r2SCAN predicts that the neutral point defect V_{P} in Al₂GaInP₄ (space group I-4) (32-atom supercell) (remark: doubtful) has a net spin moment of the cell of 0.333 μB and a largest spin moment on one atom of 0.050 μB. r²SCAN+rVV10 predicts that the point defect Ga_{Pb} in lead zirconium oxide (space group Imma) (1 out of 8) has a net spin moment of the cell of 1 μB. mBEEF predicts that the point defect Cu_{Si} in magnesium orthosilicate (space group Cmc2₁) (1 out of 6) has a net spin moment of the cell of 1 μB and a largest spin moment on one atom of 0.474 μB. PBEsol gives a neutral Al-on-As antisite (site 2 of 4) in Al7P3As4 (space group R3m) (56-atom cell) (remark: doubtful) a net spin moment of the cell of 0.222 μB and a largest spin moment on one atom of 0.035 μB. r2SCAN gives a neutral Cr vacancy (site 1 of 2) in SrCaCr2O8 (space group I-4m2) (36-atom cell) a net spin moment of the cell of 6 μB and a largest spin moment on one atom of 1.403 μB. PBEsol predicts that Sr substituting for K in K2NaMnCl6 (space group I4/m) (1 in 6) has a net spin moment of the cell of 13 μB and a largest spin moment on one atom of 4.075 μB. OFR2 predicts that the point defect Au_{In} in cubic indium(III) nitride (1 out of 27) has a net spin moment of the cell of 2 μB and a largest spin moment on one atom of 0.474 μB. BEEF-vdW predicts that the point defect Mo_{Se} in t-selenium (1.85% Mo substitution) has a net spin moment of the cell of 2 μB and a largest spin moment on one atom of 1.383 μB.